Simulation summary

Zr3Sc2Si3 (space group P6_3/mcm) was studied in r²SCAN, where its spin polarization P of the electric current (P < 0 for minority spin) equals 0.0 %, its smallest principal value of the plasma frequency tensor equals 1.94 eV, its ωp (maximum over directions) equals 2.39 eV, its ρ × λ equals 33.2 10⁻¹⁶ Ω m², its best-axis ρλ product equals 29.4 10⁻¹⁶ Ω m² and its resistivity × electron MFP, worst axis equals 35.6 10⁻¹⁶ Ω m².
Within r²SCAN, LiSr2PdH6 (space group P4/mmm) is found to have a logarithmic average phonon frequency ω_log of 41.9 meV, a r2SCAN London penetration depth λL in the clean limit of 81 nm, a clean-limit coherence length (r2SCAN) of 34 nm, a relative width of the superconducting gap distribution on the Fermi surface (r2SCAN functional) of 28 % and a λep⟨(ħω)²⟩ with the r²SCAN functional of 3771 meV².
Tl3PS4 (space group I-43m) was studied in HSE06, where its computed electronic band gap equals 2.4 eV. When Tl3PS4 (Pnma) is measured, the band gap is 2.2 eV (from P K emission and absorption edges, error 0.3 eV, X-ray emission and absorption).
Within PBEsol, Tl-2201 (CuBa2Tl2O6) (space group I4/mmm) (wavelength: 633, thickness: 200) is found to have a b* of -3, a C* of 4, a flat-surface solar absorptance of 75 %, a light transmittance τv of a layer of thickness 200 nm under daylight illumination of 4 %, a hyperbolic bandwidth of 0.71 eV and a reflectance contrast between polarisations at 633 nm of 14 points.